DFT results

According to a collision-limit estimate on r2SCAN-D4//PBE0-D3(BJ), the gas-phase reaction NbF4(NH2) → NbF4 + NH2 (remark: not checked against measurements) has a log10 of an upper bound on the high-pressure rate constant in s⁻¹ (200 °C) of -19.5, a log10 of an upper bound on the high-pressure rate constant in s⁻¹ (300 °C) of -12.9 and a log10 of an upper bound on the high-pressure rate constant in s⁻¹ (400 °C) of -8.2.
At the r2SCAN level, ordered Mg$_{0.5}$Cd$_{0.5}$Ag in Fm-3m (remark: not checked against measurements) shows a share of the Fermi surface area (open sheets) of 87 % and a share of the Fermi surface area (closed hole pockets) of 14 %.
At the r2SCAN+rVV10 level, HfO$_2$:Y (Pca2₁, 6.25% cation-site substitution, 1.56% of O sites vacant for charge balance) (film orientation (111), 0% biaxial strain, Hf$_{30}$Y$_2$O$_{63}$ simulation cell, one quasi-random structure) (remark: not checked against measurements) shows a theoretical band gap (counting any defect levels) of 3.82 eV.
At the transition-state theory on HSE06-D3(BJ)//r2SCAN+rVV10 level, the reaction C7H5O2* + H* → C6H6 + CO2* at a full inhibitor layer of benzoic acid (bound by PhCOOH + NH2* → C7H5O2* + NH3; 4.3 per nm²) on a-Si$_3$N$_4$ with 4.3 NH$_2$/nm² and 4.3 NH/nm² (in-plane cell area 1.16 nm²) (remark: r2SCAN+rVV10 missed its lab check on layers' densities and losses; its edge-sharing tetrahedra may be unusually reactive; one patch of a glass that a learned potential made; the loss may only thin the layer; the slab has a lower form; with estimated vibrations) shows a log10 of the net rate per site in s⁻¹, ignoring competing reactions (150 °C) of -34.2, a log10 of the net rate per site in s⁻¹, ignoring competing reactions (250 °C) of -25.1, a log10 of the net rate per site in s⁻¹, ignoring competing reactions (350 °C) of -18.8 and a log10 of the net rate per site in s⁻¹, ignoring competing reactions (450 °C) of -14.3.
At the PBEsol level, C15 Al2Ca in Fd-3m (remark: not checked against measurements) shows a Fermi surface area summed over both spins of 26.9 Å⁻², a mean Fermi velocity of 8.01 ×10⁵ m/s and a density of states at the Fermi level of 0.449 states/(eV atom).
According to r2SCAN with HSE06 band edges, a substitutional hafnium dopant in diamond (carbon) (remark: such peaks were too low in GaN) has an emission peak if radiative (electron capture at charge +1) of 4.27 eV.
According to RPBE//r2SCAN+rVV10, the reaction O-H* + SiMe3(NMe2) → O-SiMe3* + HNMe2 (first ligand exchange) on hydroxylated MgO(111), with 13.1 bridging OH per nm² (0.91 nm² cell) (remark: not checked against measurements; other bonds change too) has a reaction energy (from the separated reactants to the separated products) of -0.06 eV, a reaction energy (from the separated reactants to the adsorbed products, before desorption) of 0.15 eV and a desorption energy of the gaseous product of -0.22 eV.
At the LDA level, polar orthorhombic ZrO$_2$ doped with 6.25% Sc (cation-site basis) with both compensating (1.56%) and uncompensated (3.12%) vacancies on the O sites (zero stress, single Zr$_{30}$Sc$_2$O$_{61}$ SQS, single domain, axis 1 ∥ long axis, axis 3 ∥ P (fluorite reference)) (remark: not checked against measurements) shows a piezoelectric constant d33 of -5.5 pm/V, a piezoelectric constant d31 of 0.9 pm/V, a piezoelectric constant d32 of -2.7 pm/V, a piezoelectric constant d15 of -1.1 pm/V, a piezoelectric constant d24 of 9.9 pm/V and a piezoelectric constant d33,f of a clamped film (along c) of -6.18 pm/V.